formula & system & method & remark & result \\
\hline
Ruddlesden-Popper-type Sr$_{4}$Ti$_{3}$O$_{10}$ with 2 La and 2 Al substituting for Sr and Ti, respectively, per 2 formula units & lowest arrangement found, stress-free, space group P1, the ideal Ruddlesden-Popper cell's axes a ≤ b & LDA & not checked against measurements; functionals disagree on whether it's polar; its symmetry isn't settled; includes local shifts around the defects & mean Ti polar displacement along the a axis 0.000 Å; average polar displacement of Ti along b 0.000 Å; mean Ti polar displacement along the c axis 0.014 Å \\
the gas-phase reaction Sc(nPr)3 → Sc(nPr)2 + nPr & - & PBE0-D3(BJ) & not checked against measurements & bond strength as the dissociation enthalpy at T = 298 K 277.9 kJ/mol; ΔrS(298 K, 1 bar) 206 J/(mol K) \\
(001)-oriented Si with an otherwise Cl-saturated 2×1 surface reconstruction & reaction AlCl3(g) → AlCl2* + Cl* (dissociative adsorption) at the two atoms of one dimer (bare Si and bare Si), lateral cell size 2.36 nm² & r2SCAN+rVV10 & - & TS bond length of the new Al-Si bond 2.47 Å; TS bond length of the new Cl-Si bond 2.10 Å; TS bond length of the scissile Al-Cl bond 3.03 Å \\
amorphous InGaZnO4 (cooled at 270 K/ps) & Zn atom (bonded to 4 O; 3.76 Å from the defect) at interstitial H (charge -1; as H on metal; nearest metals Zn at 1.6 Å, In at 2.1 Å, Ga at 2.3 Å, Ga at 2.9 Å and Ga at 3.0 Å) & HSE06 on r2SCAN geometries & such values missed their lab check; a learned potential made the glass; usually not the lowest form at this charge & ⁶⁷Zn quadrupolar coupling constant C_Q 15.9 MHz \\
GaP & P vacancy defect, energetically preferred configuration in each charge state & HSE06 & not checked against measurements & lowest principal value of the force dipole tensor at defect charge q = +1, Fermi level at the top of the valence band (positive when it dilates the crystal) -7.6 eV; middle principal elastic dipole moment at charge +1, Fermi level at VBM (sign convention: positive expands the crystal) -1.9 eV; largest eigenvalue of the defect force-dipole tensor at charge +1, with the Fermi level at the valence band edge (positive when the defect expands the lattice) -0.2 eV \\
B$_{2}$H$_{6}$ on unpassivated, bare Ru(0001) & coverage 0.99 per nm², reacted: split into B2H5 (on Ru) and H (on Ru), 2 B-H bonds opened & RPBE & - & d$_{min}$(B_ads-Ru_surf) 2.21 Å \\
In-Ga-Zn oxide (amorphous, 5:1:3 metal atomic ratio) & Zn atom (bonded to 4 O at 1.91 to 2.10 Å), defect-free, melt-quenched sample 3 & LAK on r2SCAN geometries & such values missed their lab check; a learned potential made the glass & ⁶⁷Zn quadrupolar coupling constant C_Q 34.8 MHz \\
isolated neutral Mo–Sn diatomic system & pair energy minus the sum of the isolated-atom energies, lowest state found & scalar-relativistic MP2 & not checked against measurements & pair interaction energy at an interatomic distance of 0.9 Å 367.3 eV; pair interaction energy at an interatomic distance of 1 Å 236.1 eV; pair interaction energy at an interatomic distance of 1.1 Å 155.7 eV; pair interaction energy at an interatomic distance of 1.2 Å 103.6 eV; pair interaction energy at an interatomic distance of 1.3 Å 69.11 eV; pair interaction energy at an interatomic distance of 1.4 Å 46.20 eV \\